First-principles data

monoclinic Rh2CuSe4 in C2/m was studied in DFT (r2SCAN), where its Cu 3d partial density of states at the Fermi level per eV per Cu atom equals 0.37, its Rh 4d partial density of states at the Fermi level per eV per Rh atom equals 0.45 and its Se 4p partial density of states at the Fermi level per eV per Se atom equals 0.52.